With HSE06-D3(BJ)//r²SCAN+rVV10, we obtain for the reaction N-H* + Ru(C6H6)(chd) → N-Ru(C6H6)(chd·H)* (Ru(C6H6)(chd) = (benzene)(1,3-cyclohexadiene)ruthenium) at a full inhibitor layer of acetic acid (bound by AcOH + NH2* → C2H3O2* + NH3; 4.3 per nm²), less one molecule per cell, on amorphous Si3N4 with 4.3 NH2 and 4.3 NH per nm² (1.16 nm² cell) (remark: not checked against measurements; a spectator ligand has slipped on or left its metal; its edge-sharing tetrahedra may be unusually reactive; one patch of a glass that a learned potential made; the slab has a lower form) a transition-state energy (relative to the separated reactants) of 1.40 eV, an activation barrier (from the adsorbed state) of 2.25 eV, a shift of the transition-state energy by the inhibitor (inhibited less uninhibited surface, each at its best site) of 0.45 eV and a reaction energy (from the separated reactants to the adsorbed products) of 0.45 eV.

With r²SCAN+rVV10, we obtain for the reaction Mo(NtBu)2(NMe2)2 → Mo(NtBu)(NMe2)2* + NtBu* (Mo(NtBu)2(NMe2)2 = bis(tert-butylimido)bis(dimethylamido)molybdenum) at a full inhibitor layer of 3-hexyne (bound by hexyne → C6H9* + ½ H2; 3.4 per nm²), less one molecule per cell, on bare W(110) (1.48 nm² cell) (remark: not checked against measurements; from a constrained structure, not a true saddle) a transition-state energy (relative to the separated reactants) of 4.16 eV, an activation barrier (from the adsorbed state) of 5.10 eV and a shift of the transition-state energy by the inhibitor (inhibited less uninhibited surface, each at its best site) of 9.34 eV.

Calculations on the reaction Si-N + H2O → Si-OH + H-N of one molecule with one Si-N bond in SiBCN (amorphous, 8 at% H, model formula Si28B24N54C8H10) (at one 1.84 Å bond picked for a low transition state, with the attacked Si bonded to 4 N, and the leaving N to 3 Si at angles of 108° and 129° to the bond) with r²SCAN+rVV10 (remark: barely checked against measurements; the glass is a bond-switching model; this glass's gap and easiest reactions may be those of defects; probably about 0.2 eV too low, to judge by coupled cluster on molecules) yield a transition-state energy (relative to the free gas and the empty glass) of -0.34 eV and an activation barrier (from the molecule's lowest state beside the bond) of 0.59 eV.

Calculations on the reaction O-[C4H12NSi]* + Hf(NMe2)4 → O-Hf(NMe2)3* + [C4H12NSi]NMe2 (Hf(NMe2)4 = tetrakis(dimethylamido)hafnium) at a full inhibitor layer of bis(dimethylamino)dimethylsilane (bound by SiMe2(NMe2)2 + H* → SiC4H12N* + C2H7N; 2.1 per nm²) on amorphous SiO2 film surface with an areal OH density of 4.1/nm² (1.45 nm² cell) with optB88-vdW//r²SCAN+rVV10 (remark: not checked against measurements; one patch of a glass that a learned potential made; the slab has a lower form) yield a transition-state energy (relative to the separated reactants) of 1.00 eV, an activation barrier (from the adsorbed state) of 1.99 eV, a reaction energy (from the separated reactants to the adsorbed products) of -0.23 eV and a reaction energy (from the separated reactants to the separated products) of -0.38 eV.